PBEsol on HSE06 geometries predicts that Mn on Ga's site next to Sc on Ga's site in wurtzite GaN [P63mc] (charge 0, spin 2, about Cs symmetry, nucleus: Ga with 4 N at 1.93 to 1.96 Å, 3.22 Å from the atom with the most spin, mean of 2 alike) (remark: the isotropic part lacks core polarization) has an isotropic hf interaction constant a of ⁶⁹Ga of 24.0 MHz and a ⁶⁹Ga anisotropic hyperfine parameter b (A∥ = a + 2b) of 1.69 MHz. PBEsol on HSE06 geometries gives a beryllium substitutional on gallium (BeGa) in β-Ga₂O₃ (charge 0, spin 1/2, on the Ga site with 4 O at a mean 1.84 Å, about Cs symmetry, nucleus: Ga with 4 O at 1.82 to 1.86 Å, 3.24 Å from the atom with the most spin) (remark: the isotropic part lacks core polarization) an isotropic hf interaction constant a of ⁶⁹Ga of -3.98 MHz and a ⁶⁹Ga anisotropic hyperfine parameter b (A∥ = a + 2b) of 0.44 MHz. r²SCAN on HSE06 geometries gives an osmium substitutional on gallium (OsGa) in zinc-blende GaAs [F4̄3m] (charge 0, spin 1/2, about C3v symmetry, nucleus: Ga with 4 As at 2.45 to 2.46 Å, 4.09 Å from the atom with the most spin, mean of 3 alike) (remark: sensitive to the k-mesh; the isotropic part lacks core polarization; in a test radical the isotropic part was over 25% off the all-electron value) an isotropic hf interaction constant a of ⁶⁹Ga of 244 MHz and a ⁶⁹Ga anisotropic hyperfine parameter b (A∥ = a + 2b) of 8.59 MHz.